DFT results

Within r2SCAN, Li2In5 (space group No. 12) is found to have an energy of formation of -0.2 eV per atom.
Within HSE06, KAlSi3O8 (space group No. 2) is found to have a calculated least direct gap of 6.91 eV.
BaSi4O9 (space group P-6c2) was studied in HSE06, where its calculated least direct gap equals 6.45 eV.
MgCd4Te5 (space group No. 82) was studied in HSE06, where its calculated band gap equals 1.9 eV.
Within ensemble Monte Carlo (on r2SCAN's valleys corrected by HSE06), Ruddlesden-Popper distrontium titanate (remark: still rising where the simulation ends) is found to have a maximum drift velocity of electrons of 1.44 10⁷ cm/s.
ZnIn2GeN4 (space group Pc) (temperature: 600, bands: hse06, carriers: holes, doping: 19) was studied in r2SCAN's bands fitted to HSE06's (with spin-orbit coupling), where its band gap of the bands used, in HSE06 with spin-orbit coupling equals 1.63 eV.
Within r2SCAN with independent particles and HSE06's gap, where absorption reaches 1 per μm, Zn2Te3O8 (space group No. 15) (gap: HSE06, wavelength: 589, thickness: 500) is found to have a photon energy at which absorption reaches 1 per μm of 4.83 eV.
Within r2SCAN, SrAs2O6 (space group P63/mcm) is found to have a net moment of 0.0 μB per atom.
Within r2SCAN, La2I3Cl3 (space group No. 174) is found to have a density of 4.87 g/cm³, an energy above competing phases of 24 meV/atom and a cohesive energy of 4.20 eV/atom.
Ba2AgCoN2 (space group No. 47) was studied in r2SCAN, where its free path beyond which half of the heat is carried at 300 K by the Boltzmann equation in r2SCAN equals 17.4 nm and its share of the heat-carrying phonons' scattering that is by four-phonon collisions at 300 K by the Boltzmann equation in r2SCAN equals 25.1 %.
ScMo2O6 (space group P21) was studied in r2SCAN+U, where its net moment equals 0.0 μB per atom.
Li2Si (space group No. 166) was studied in r2SCAN, where its net moment equals 0.0 μB per atom.